Calculations on a Zn atom (neighbours O at 1.89, 1.98, 2.01 and 2.18 Å; nearest metal Zn at 2.92 Å; 4.2 Å from the defect) at an O vacancy holding one H (charge 0; as H on metal; the missing O was bonded to 2 Ga and 1 Zn; nearest metals Ga at 1.8 Å, Ga at 1.8 Å, Zn at 2.2 Å, Ga at 3.0 Å and Zn at 3.1 Å) in amorphous Ga-Zn-O with Ga:Zn = 2:1 with HSE06 on r2SCAN geometries (remark: not checked against measurements; a learned potential made the glass; the isotropic part lacks core polarization; this form is never the stable one in HSE06) yield an isotropic part of the ⁶⁷Zn hyperfine interaction of 15.8 MHz, a smallest-magnitude ⁶⁷Zn A-tensor principal component of 15.1 MHz, a principal ⁶⁷Zn HFCC (middle in magnitude) of 16.0 MHz and a ⁶⁷Zn hyperfine tensor eigenvalue of greatest magnitude of 16.3 MHz.